| Compound | Symmetry | Case | Theory | Remark | Result |
|---|---|---|---|---|---|
| GaN | - | nearest-neighbor In_Ga–N_i pair, net spin moment: 1 μB for charge 0, 0 μB for charge -1 | HSE06 + one-dimensional multiphonon theory | the pair isn't bound at some charges; such values missed their lab check badly, and real capture can be far faster | direct MPE electron capture cross section at 300 K (initial charge 0) 9.5e-16 cm²; direct MPE electron capture cross section at 150 K (initial charge 0) 1.2e-15 cm²; direct MPE electron capture cross section at 450 K (initial charge 0) 8e-16 cm²; Cn (300 K, direct multiphonon capture, defect charge q = 0 before capture) 2.5e-08 cm³/s; apparent activation energy for thermally activated electron capture, from σn(T) near 300 K, capture at charge 0 -0.01 eV |
| clean Mo(110) | - | Hf atom (bonded to 4 N) of intact adsorbed Hf(NEtMe)4, coverage 0.65 × 10¹⁴ cm⁻² | RPBE ΔSCF on r2SCAN+rVV10 geometries | its lab check passed, but had no case like this; its calibration, in a metal, may not carry over; less sure for a transition metal in a compound | binding energy of the Hf 4f7/2 photoemission line (zero at the Fermi level, calibrated using one measured line) 15.23 eV |
| hydroxylated α-Al2O3(0001) surface with 15.3 bridging OH groups per nm² | - | ordered monolayer of the aminosilane C15H36N2Si (O-H* + R-SiMe2(NMe2) → O-SiMe2R* + HNMe2, R = 11-aminoundecyl), areal density 2.04 nm⁻², 2-molecule supercell | rev-vdW-DF2 | this kind of calculation missed its lab check; such changes were mostly too negative | ΔWF upon coating (vacuum-level offset, band bending not included) 0.08 eV |
| Al3Sc | Pm-3m | random substitution of aluminum by copper, Al-site fraction 16%, overall site fraction 12.0/100, no phonons, direction-averaged | LDA + Kubo-Greenwood on PBEsol geometries | - | electrical resistivity in the T → 0 limit 47.6 micro-ohm cm; ρ_res/c (c = defect concentration) 4.0 μΩ cm per % of sites |
| near-interface As vacancy at Al2O3 on As-terminated In0.5Ga0.5As(001) | - | In0.5Ga0.5As side of interface 1 (upper As-terminated (001) face, against Al2O3), 3.8 Å deep, coordinated by 2 Ga + 2 In | HSE06 | one site in one model | net spin polarization N↑ − N↓ in charge state -2 1 Bohr magnetons; min. Ga-In distance across vacancy (charge state -2) 2.68 Å; largest atomic Hirshfeld spin population, on Ga, charge state -2 0.23 Bohr magnetons |
| rutile TiO2 supercell (16 formula units) with 1 Lu substituting for Ti and 1 F for O | - | lowest-energy configuration found, relaxed to zero stress, space group Cm, parent rutile axes with a ≤ b | r2SCAN+rVV10 | this method missed its lab check; the rutile cell can't hold a distortion that may lower it; the cell is polar, so this may be a frozen ferroelectric's response; undoped rutile TiO2 comes out much too soft | a-axis soft-mode frequency 41 cm-1; frequency of the soft mode polarized along b 41 cm-1; frequency of the c-polarised soft phonon 35 cm-1; soft-mode fraction of the ionic dielectric constant along a 0.17; fractional soft-mode contribution to ε_ion along b 0.17; soft-mode fraction of the ionic dielectric constant along c 0.67 |
| NH3* → NH2* + H* on EtCp-precovered Rh(211) (1.7 EtCp/nm²) | - | slab area 1.78 × 10⁻¹⁴ cm² per cell | RPBE//rev-vdW-DF2 | any barrier to entering the layer is left out | apparent activation energy relative to the gas-phase reactant 0.69 eV |
| the aqueous cleavage of the Ge-Si bond of Ge(SiH3)(OH)2-SiH3 (a cluster model of SiGe) by OH⁻ | - | 6 further explicit waters, etchant at 1 mol/L, associative path | B3LYP-D4/C-PCM | this method missed its lab check; ωB97M-V's barriers for Ge and SiGe are far above those from measured etch rates | free energy difference at 25 °C between the two points that fix the ωB97M-V barrier (upper minus lower) 74.3 kJ mol⁻¹ |
| amorphous Ga-Zn-O with Ga:Zn = 2:1 | - | O atom (bonded to 2 Ga and 1 Zn; 3.19 Å from the defect) at an O vacancy (charge 0; the missing O was bonded to 3 Ga; nearest metals Ga at 1.4 Å, Ga at 1.5 Å, Ga at 2.8 Å, Ga at 3.4 Å and Ga at 3.6 Å) | LAK on r2SCAN geometries | such values missed their lab check; a learned potential made the glass; includes a lasting rearrangement of the glass; the sign means little, as η is near 1 | ¹⁷O quadrupole coupling constant (C_Q) -4.90 MHz |
| reaction Cr(CO)5(NH3)⁺(g) → Cr(CO)4(NH3)(g) + CO⁺(g) | - | - | ωB97M-V//ωB97X-D3(BJ) | not checked against measurements; far from the other functionals; the double hybrid and the other functionals disagree | D(0 K) 8.81 eV |
| hexagonal BN | - | nearest-neighbor Mg_B–Si_B pair, at the measured lattice, charge +1, spin 1/2, about C1 symmetry, nucleus: Si with 4 N at 1.63 to 1.99 Å, part of the defect, 4.05 Å from the atom with the most spin | PBEsol on HSE06 geometries | the isotropic part lacks core polarization | ²⁹Si a_iso -12.4 MHz; b(²⁹Si) (A∥ = a + 2b) -3.14 MHz |
| amorphous In-Ga-Zn oxide (In:Ga:Zn = 1:3:2) | - | In atom (bonded to 6 O; 3.98 Å from the defect) at interstitial H (charge -1; as H on metal; nearest metals Zn at 1.7 Å, Zn at 1.7 Å, Ga at 2.6 Å, Ga at 3.0 Å and Zn at 3.6 Å) | r2SCAN | such values missed their lab check, which had only other elements; a learned potential made the glass; usually not the lowest form at this charge | C_Q(¹¹⁵In) 269 MHz; electric-field-gradient (EFG) asymmetry η 0.23 |